First-principles data

| crystal | symmetry | functional | remark | result | lab value |
|---|---|---|---|---|---|
| Mg3Al3N5 | R-3m, no. 166 | DFT-HSE06 | - | volume 11.2 Å³/atom | - |
| NaMnP | R-3m, no. 166 | DFT-r2SCAN | - | density 3.04 g/cm³; energy above competing phases 139 meV/atom; cohesive energy 3.14 eV/atom | NaMnP (Cu2Sb type, P4/nmm): density 3.13 g/cm³ (measured density) |
| Nd4Ru2O9 | P-4 | DFT-r2SCAN | 4f moments left out | net moment 0.00 μB/atom | - |
| Y2Pt3Si | R-3m, no. 166 | DFT-r2SCAN | - | volume 18.0 Å³/atom | - |